Computed values

Ca2Pd3Si [R-3m]; r²SCAN; formation energy from the elements: -0.8 eV atom⁻¹
Y₄O₄I₃Br [Cm, #8]; rVV10; formation energy from the elements: -3.0 eV atom⁻¹
CdZnLa [P6₃/mmc, #194]; HSE; formation energy from the elements: -0.4 eV atom⁻¹
GaAg₂Y₂ [Cmmm, #65]; TM (remark: doubtful: it includes the strain energy of another functional's geometry); formation energy from the elements: -0.4 eV atom⁻¹
AlRhPt₂ [P4/mmm, #123]; optPBE-vdW; formation energy from the elements: -0.6 eV atom⁻¹
YMg₆Ca [P6̄m2, #187]; AM05 (remark: doubtful: it includes the strain energy of another functional's geometry); formation energy from the elements: -0.1 eV atom⁻¹
ZnFr₂F₄ [I4/mmm, #139]; HSE; formation energy from the elements: -2.6 eV atom⁻¹
Sn₂PtPdS₈ [P1̄, #2]; r2SCAN+rVV10 (remark: doubtful: it includes the strain energy of another functional's geometry); formation energy from the elements: -0.5 eV atom⁻¹
In2B3P4As [R3m]; PET-MAD-S 1.6 (machine-learned potential); formation energy from the elements: 0.0 eV atom⁻¹
HfZrCTe [P-6m2]; MS-B86bl; formation energy from the elements: -1.0 eV atom⁻¹
CoGaSn [F-43m]; rev-vdW-DF2; formation energy from the elements: -0.1 eV atom⁻¹
In₄GeSb₂Te [I4̄2m, #121]; WC (remark: doubtful: it includes the strain energy of another functional's geometry); formation energy from the elements: -0.1 eV atom⁻¹
Ir₆CoFe₂ [P3̄1m, #162]; SevenNet-l3i5 (machine-learned potential); formation energy from the elements: 0.0 eV atom⁻¹
Cu₂NiLa [R3̄m, #166]; WC; formation energy from the elements: -0.1 eV atom⁻¹
Al₃Mo₂ [C2/m, #12]; GGA-PBEsol; formation energy from the elements: -0.2 eV atom⁻¹
PtCu2Al [P4/mmm]; r²SCAN; formation energy from the elements: -0.5 eV atom⁻¹
AlIn₂AsSb₂ [I4̄m2, #119]; r²SCAN; formation energy from the elements: -0.3 eV atom⁻¹
Bi₂TiHf₃P₂ [P3m1, #156]; SevenNet-l3i5 (machine-learned potential); formation energy from the elements: -0.8 eV atom⁻¹
Sc6Ir3NiPd2 [Cmmm]; optB88-vdW (remark: doubtful: it includes the strain energy of another functional's geometry); formation energy from the elements: -1.0 eV atom⁻¹
MgSrBa₂S₄ [P2/m, #10]; r²SCAN; formation energy from the elements: -2.1 eV atom⁻¹
AlGaLa [P6₃/mmc, #194]; r²SCAN; formation energy from the elements: -0.7 eV atom⁻¹
zinc indium selenide (ZnIn₂Se₄) [I4̄, #82]; PET-OMAD-S (machine-learned potential); formation energy from the elements: -0.6 eV atom⁻¹
ordered Mg₀.₅Zn₀.₅S [I4̄2d, #122]; LDA (remark: doubtful: it includes the strain energy of another functional's geometry); formation energy from the elements: -1.2 eV atom⁻¹
Ru₂HfGe [P4/mmm, #123]; LDA; formation energy from the elements: -0.7 eV atom⁻¹